crystal & space group & system & theory & result \\
\hline
Hg2Zn3S2Te3 & #44 & -2% [100] uniaxial strain & GGA-PBEsol & ΔE vs. the undeformed cell 2.018 meV per atom; uniaxial stress σ (positive in tension) -1.203 GPa \\
MnCo & #221 & +1.2% equibiaxial strain in (110) & MEAM (force field) & ΔE vs. the undeformed cell 2.686 meV per atom; half-trace of the in-plane stress tensor (compression negative) 3.075 GPa \\
Hf2CN4 & #164 & -1% [0001] uniaxial strain & DFT-LDA & ΔE vs. the undeformed cell 1.104 meV per atom; uniaxial stress σ (positive in tension) -2.828 GPa \\
Cd2HgS2Te & #44 & -1.5% equibiaxial strain in (010) & DFT-LDA & ΔE vs. the undeformed cell 3.237 meV per atom; half-trace of the in-plane stress tensor (compression negative) -1.262 GPa \\
Na2GeN2 & #139 & +1.5% equibiaxial strain in (100) & CHGNet 0.3.0 (machine-learned potential) & ΔE vs. the undeformed cell 1.739 meV per atom; half-trace of the in-plane stress tensor (compression negative) 1.163 GPa \\
Al2B6N5P3 & #156 & (0001) plane strained biaxially by -4.5%, remaining dimensions unchanged & r2SCAN meta-GGA & ΔE vs. the undeformed cell 70.53 meV per atom; half-trace of the in-plane stress tensor (compression negative) -28.05 GPa \\
YNiHgGe2 & #119 & (001) plane strained biaxially by +2.25%, remaining dimensions unchanged & MACE-MPA-0 (machine-learned potential) & ΔE vs. the undeformed cell 10.26 meV per atom; half-trace of the in-plane stress tensor (compression negative) 3.529 GPa \\
Cs2MoO2S2 & #15 & -2.4% equibiaxial strain in (001) & GGA-PBEsol & ΔE vs. the undeformed cell 2.969 meV per atom; half-trace of the in-plane stress tensor (compression negative) -0.742 GPa \\
Bi3InS6 & #160 & +4.5% equibiaxial strain in (0001) & r2SCAN+D3(BJ) & ΔE vs. the undeformed cell 32.72 meV per atom; half-trace of the in-plane stress tensor (compression negative) 4.449 GPa \\
RbKCaSnO4 & #10 & +1.5% equibiaxial strain in (001) & GGA-PBEsol & ΔE vs. the undeformed cell 4.075 meV per atom; half-trace of the in-plane stress tensor (compression negative) 2.798 GPa \\
γ′-trinickel aluminide & - & +2.4% equibiaxial strain in (110) & EAM (force field) & ΔE vs. the undeformed cell 14.36 meV per atom; half-trace of the in-plane stress tensor (compression negative) 8.490 GPa \\
α-tin & - & +2.4% equibiaxial strain in (001) & MACE-MPA-0 (machine-learned potential) & ΔE vs. the undeformed cell 4.962 meV per atom; half-trace of the in-plane stress tensor (compression negative) 0.893 GPa \\
MgSO4 (magnesium sulfate) & #82 & +0.5% [001] uniaxial strain & OFR2 & ΔE vs. the undeformed cell -0.046 meV per atom; uniaxial stress σ (positive in tension) 0.110 GPa \\
Ni2CuAl & #139 & +0.5% equibiaxial strain in (001) & PET-OMat-S (machine-learned potential) & ΔE vs. the undeformed cell 0.279 meV per atom; half-trace of the in-plane stress tensor (compression negative) 0.743 GPa \\
GaBP2 & #156 & -1% [1-100] uniaxial strain & r2SCAN meta-GGA & ΔE vs. the undeformed cell 1.066 meV per atom; uniaxial stress σ (positive in tension) -2.137 GPa \\
HgZn3S3Te & #160 & -1.6% [1-100] uniaxial strain & HSE06 hybrid DFT & ΔE vs. the undeformed cell 1.443 meV per atom; uniaxial stress σ (positive in tension) -1.091 GPa \\
CsSnH & Ama2 & +2.25% shear strain between [010] and [100] & r2SCAN meta-GGA & ΔE vs. the undeformed cell 0.083 meV per atom; shear component of the stress tensor 0.035 GPa \\
Ge3Si & P3m1 & +1% biaxial strain in the (0001) plane & GGA-PBEsol & ΔE vs. the undeformed cell 2.487 meV per atom; half-trace of the in-plane stress tensor (compression negative) 1.800 GPa \\
CsRbH2S2 & #6 & +0.75% equibiaxial strain in (100) & GGA-PBEsol & ΔE vs. the undeformed cell 0.173 meV per atom; half-trace of the in-plane stress tensor (compression negative) 0.135 GPa \\
NaH2N & #113 & (001) plane strained biaxially by -1.5%, remaining dimensions unchanged & DFT-LDA & ΔE vs. the undeformed cell 1.439 meV per atom; half-trace of the in-plane stress tensor (compression negative) -1.423 GPa \\
zincblende indium phosphide & #216 & shear strain of +5.4% between the [001] and [110] directions & vdW-DF-cx & ΔE vs. the undeformed cell 9.643 meV per atom; shear component of the stress tensor 2.180 GPa \\
Ba2HgO2Br2 & #12 & +2.4% [001] uniaxial strain & r2SCAN meta-GGA & ΔE vs. the undeformed cell 1.948 meV per atom; uniaxial stress σ (positive in tension) 0.968 GPa \\
ordered Mg0.5Cd0.5Se & #115 & -3.6% equibiaxial strain in (001) & MACE-MPA-0 (machine-learned potential) & ΔE vs. the undeformed cell 10.48 meV per atom; half-trace of the in-plane stress tensor (compression negative) -1.673 GPa \\
K2ZnGeCl6 & #146 & +3% equibiaxial strain in (10-10) & r2SCAN meta-GGA & ΔE vs. the undeformed cell 1.357 meV per atom; half-trace of the in-plane stress tensor (compression negative) 0.251 GPa \\